At the WC level, LaGa₂ in P6/mmm shows a DOS near E_F (about ±0.2 eV) of 0.572 states/eV per atom and an average band velocity magnitude at E_F of 4.417 10⁵ m/s. According to HSE06, TiNb₄Mo in F4̄3m has a DOS near E_F (about ±0.2 eV) of 0.856 states/eV per atom, a G_H of 40.99 GPa, a Hill Young's modulus E_H of 114.3 GPa, an elastic constant C11 of 249.1 GPa, an elastic constant C12 of 147.2 GPa and an elastic constant C44 of 35.42 GPa. According to PET-MAD-S 1.6 (machine-learned potential), Ba₄Pt in Pm3̄m (+1.5% equibiaxial strain in (001), other strain components zero) has a total energy per atom referenced to zero strain of 2.871 meV per atom and a mean biaxial stress (tension positive) of 0.592 GPa. According to r²SCAN, Ge₅SnSTeSe₄ in Cm (remark: doubtful: it includes the strain energy of another functional's geometry) has an E_f of -0.15 eV atom⁻¹.